Calculated properties

With PBE0-D3(BJ) on r2SCAN+rVV10 geometries, we obtain for the reaction Si-O + H2 → Si-H + H-O of one molecule with one Si-O bond in non-crystalline Si2N2O (a single 1.64 Å bond, picked for its low TS energy, between the attacked Si (bound to 1 O, 3 N) and the leaving O (bound to 2 Si, bond angle 115°)) (remark: a learned potential made the glass; the attacked bond doesn't fully break) a computed transition-state band gap at Γ of 5.45 eV and a computed E_g (supercell, Γ, product state) of 5.48 eV.

Calculations on the gas-phase ion-pair formation e⁻ + S(OH)(OiPr) → S(OiPr)⁺ + OH⁻ + e⁻ with ωB97M-V//ωB97X-D3(BJ) (remark: not checked against measurements) yield a thermochemical threshold at 0 K of 9.85 eV.

Calculations on the W + Bi system (two neutral atoms in free space) (lowest state found, head-on (180° c.m. scattering), c.m. energies) with scalar-relativistic Hartree-Fock (remark: not checked against measurements; lacks spin-orbit coupling, which matters here) yield a distance of closest approach r_0 at E = 1 eV of 2.347 Å, a distance of closest approach r_0 at E = 3 eV of 2.173 Å, a distance of closest approach r_0 at E = 10 eV of 1.913 Å, a distance of closest approach r_0 at E = 30 eV of 1.638 Å and a distance of closest approach r_0 at E = 100 eV of 1.321 Å.

Calculations on Ti(NMe2)4 adsorbed on bare InP(110) (coverage 0.68 per nm², intact) with r2SCAN+rVV10 yield a min. d(Ti–P), adsorbate Ti to surface P of 2.93 Å, a min. d(N–In), adsorbate N to surface In of 2.31 Å, a maximum change in Ti–N bond length upon adsorption of 0.177 Å and a maximum change in C–N bond length upon adsorption of 0.028 Å.

Calculations on an O atom (bonded to 2 Ga and 1 Zn; 2.77 Å from the defect) at an O vacancy holding two H (charge 0; as two H on metals; the missing O was bonded to 2 In and 1 Ga; nearest metals Ga at 1.7 Å, In at 2.0 Å, In at 2.4 Å, Ga at 3.3 Å and Zn at 3.8 Å) in underdense amorphous InGaZnO4 of density 4.75 g/cm³ with LAK on r2SCAN geometries (remark: such values missed their lab check; a learned potential made the glass) yield a ¹⁷O NMR quadrupolar coupling parameter C_Q of 5.21 MHz.

With transition-state theory on ωB97M-V//PBE0-D3(BJ), we obtain for the gas-phase reaction GeMe3(OtBu) → GeMe3(OH) + Me2C=CH2 (remark: not checked against measurements) a decadic logarithm of k∞ in s⁻¹ at a temperature of 200 °C of -13.5, a decadic logarithm of k∞ in s⁻¹ at a temperature of 300 °C of -8.7 and a decadic logarithm of k∞ in s⁻¹ at a temperature of 400 °C of -5.3.

Calculations on a Cl atom (bonded to Ta, and to 2 Mo of the surface; one of 2 alike) of intact adsorbed TaCl5 on Mo(110), with half a layer of O in threefold hollows (2×1) (coverage 0.89 per nm²) with r2SCAN on r2SCAN+rVV10 geometries (remark: at best metastable, as a reacted form is lower) yield an atoms-in-molecules (AIM) charge on Cl in the ground state of -0.61 e, a net Bader charge of the core-ionized chlorine atom, core-hole charge included of -0.05 e, a Bader electrons gained by the adsorbate upon core-hole creation (overestimates the charge transfer) of 0.63 and a spread of the Cl 2p3/2 initial-state shifts across like atoms (highest minus lowest) of 0.22 eV.

Calculations on interstitial-type O defect near the boundary of non-crystalline HfO2 on non-crystalline In3GaZn2O8 (5.8 Å into the amorphous In3GaZn2O8 from interface 2, bonded to 1 O at charge +2, bonded to 1 Ga + 2 In + 1 Zn at charge -2) with hybrid DFT (HSE06) (remark: one site in one model; shallow levels aren't counted; includes a wider rearrangement of the stack; the defect moves or rebonds away from this site) yield an equilibrium charge state for E_F = E_VBM of a-In3GaZn2O8 of 2 e and a stable charge state at the CBM of amorphous In3GaZn2O8 of -2 e.